Computed values

Within DFT-PBEsol, ordered Sr₀.₅Ca₀.₅PdGa (P3̄m1) (on the lattice of SrCaAu2Ga2) is found to have an electronic DOS in a window of about ±0.2 eV centered on the Fermi energy of 0.645 states/eV per atom.
V₂NP (P6₃/mmc) was studied in DFT-r2SCAN, where its electronic DOS in a window of about ±0.2 eV centered on the Fermi energy equals 0.660 states/eV per atom.
Within LAK, Zr3PtGa5 (P-62m) is found to have an electronic DOS in a window of about ±0.2 eV centered on the Fermi energy of 0.528 states/eV per atom.
Sc₃Zn₂Ga (P3̄m1) (+1.6% biaxial strain in the (0001) plane) was studied in DFT (LDA), where its electronic DOS in a window of about ±0.2 eV centered on the Fermi energy equals 0.848 states/eV per atom.
Within r2SCAN+D3(BJ), Ag₂ZnPbTe₄ (I4̄2m) (at 3 GPa) is found to have an electronic DOS in a window of about ±0.2 eV centered on the Fermi energy of 0.249 states/eV per atom.
Within r2SCAN+SOC, ZrPtAl (P6₃/mmc) is found to have an electronic DOS in a window of about ±0.2 eV centered on the Fermi energy of 0.612 states/eV per atom.
CrGe (P2₁3) (+0.5% biaxial strain in the (001) plane) was studied in HISS, where its electronic DOS in a window of about ±0.2 eV centered on the Fermi energy equals 0.385 states/eV per atom, its degree of spin polarisation around EF equals -5.73 % and its maximum local spin moment equals 3.908 Bohr magnetons.
Ca₃Al₄Zn₂ (P6̄2m) (on the lattice of Ca3Al4Sn2) was studied in r2SCAN+rVV10 (remark: doubtful), where its electronic DOS in a window of about ±0.2 eV centered on the Fermi energy equals 0.429 states/eV per atom.
TaZr2Mn (Immm) was studied in DFT-PBEsol, where its electronic DOS in a window of about ±0.2 eV centered on the Fermi energy equals 0.993 states/eV per atom, its Fermi-surface average of vF equals 3.574 10⁵ m/s, its GH equals 51.36 GPa, its VRH-averaged elastic modulus E equals 138.0 GPa, its Poisson's ratio νH in the Hill approximation equals 0.343 and its polycrystalline longitudinal sound velocity equals 4.656 km s⁻¹.
Within vdW-DF2, WMo₂ (Fmmm) (on the lattice of NbMo2) is found to have an electronic DOS in a window of about ±0.2 eV centered on the Fermi energy of 0.663 states/eV per atom and a Fermi-surface average of vF of 6.396 10⁵ m/s.
Within LAK, Zr₂WNi (P4/mmm) is found to have an electronic DOS in a window of about ±0.2 eV centered on the Fermi energy of 0.804 states/eV per atom and a Fermi-surface average of vF of 3.999 10⁵ m/s.
Within DFT-PBEsol, rhombohedral perovskite LaCuO₃ (+1.2% uniaxial strain along [11-20]) is found to have an electronic DOS in a window of about ±0.2 eV centered on the Fermi energy of 0.266 states/eV per atom, a strain energy Es of 0.349 meV atom⁻¹ and a σ (uniaxial, tension positive) of 1.302 GPa.
HfNbO₄ (I4̄m2) (at 16 GPa) was studied in SCAN, where its electronic DOS in a window of about ±0.2 eV centered on the Fermi energy equals 0.558 states/eV per atom.
Within r2SCAN+SOC, Pt₂AuIn (P4/mmm) is found to have an electronic DOS in a window of about ±0.2 eV centered on the Fermi energy of 0.193 states/eV per atom.
Sc2ZnGa (Fm-3m) was studied in DFT-r2SCAN, where its electronic DOS in a window of about ±0.2 eV centered on the Fermi energy equals 0.611 states/eV per atom, its Fermi-surface average of vF equals 3.501 10⁵ m/s, its ħω_p (directional average) equals 3.561 eV and its orientation-averaged ρλ product equals 15.91 10⁻¹⁶ Ω m².
InGaTe (P3m1) (+2% uniaxial strain along [0001]) was studied in DFT-HSE06, where its electronic DOS in a window of about ±0.2 eV centered on the Fermi energy equals 0.250 states/eV per atom, its Fermi-surface average of vF equals 7.906 10⁵ m/s, its strain energy Es equals 0.378 meV atom⁻¹ and its σ (uniaxial, tension positive) equals 0.222 GPa.